Computed values

| Crystal | Symmetry | Case | Method | Remark | Result |
|---|---|---|---|---|---|
| rhombohedral Ca1 Cl6 Li2 Mg1 | R3 | - | HSE06 | - | average volume per atom 22 A^3/atom |
| trigonal C2 Ge3 Pb1 | P3m1 | -2.25% biaxial strain in (11-20), no Poisson relaxation | r2SCAN | - | calculated bandgap 0.0 eV |
| AlPGeS | P3m1 | - | DD-RSH-CAM | - | calculated Eg^dir 2.811 eV |
| trigonal ordered ReSe1.5Te0.5 | P3m1 | - | r2SCAN+rVV10 | - | average volume per atom 22 A^3/atom |
| tetragonal Np2 Te5 | P42/nmc | - | PBEsol | doubtful: the k-mesh, or the interpolation on it, may be too coarse | net spin moment 0.9 Bohr magnetons per atom |
| tetragonal Al5 Hf1 Ni2 | I4/mmm | - | CHGNet 0.3.0 (machine-learned potential) | - | average volume per atom 15 A^3/atom |
| orthorhombic Co5 Pd3 | Pmm2 | - | MACE-MPA-0 (machine-learned potential) | - | average volume per atom 13 A^3/atom |
| FePdN2 | I-42d | - | r2SCAN | - | density 7.175 g/cm3; mean nearest-neighbour (NN) spacing 1.861 Å; a-axis lattice constant 4.621 Å; cell length c 8.249 Å; avg. NN distance at the Fe site (4 neighbors) 1.778 Å |
| orthorhombic Al2 Cd1 Co4 Mn1 | Pmmm | - | r2SCAN | - | density of electronic states g(E) within roughly 0.2 eV on either side of the Fermi level 0.472 states/eV per atom; spin polarisation of the electronic states near the Fermi level 20.48 %; maximum site-projected spin moment 3.063 μ_B |
| tetragonal C1 Ga2 Y4 | I4/mmm | - | SevenNet-0 (machine-learned potential) | doubtful: it relaxed to a cell whose proportions differ from the given one's by over 8% | GH 11.63 GPa; modulus of elasticity (Hill average) 32.76 GPa; C11 118.8 GPa; C12 35.91 GPa; C13 36.06 GPa; C33 85.41 GPa |
| KUCuS3 | Cmcm | +0.5% uniaxial strain along [001] | AM05 | - | calculated bandgap 0.0 eV |
| orthorhombic Ca1 Cd2 S1 Se2 | Imm2 | - | HSE06 | - | calculated Eg^dir 2.279 eV; GH 11.11 GPa; modulus of elasticity (Hill average) 30.88 GPa; ν (Hill average) 0.390; polycrystalline longitudinal elastic wave velocity vl 3.808 km s⁻¹; transverse acoustic velocity vT in polycrystalline form 1.620 km s⁻¹ |